DFT results

Co3Ag2Al (space group C2/m); PBEsol+SOC; magnetization M: 0.75 μB/atom
Fe3PtPd2 (space group Pmmm), (110) surface, 6.5 Å film; BEEF-vdW; magnetization M: 1.69 μB/atom
CoPt3 (space group P4/mmm), (110) surface, 3.8 Å film; GGA-PBEsol; magnetization M: 0.76 μB/atom
GdNbO4 (space group C2/c), (110) surface, 14.4 Å film; HSEsol; magnetization M: 1.17 μB/atom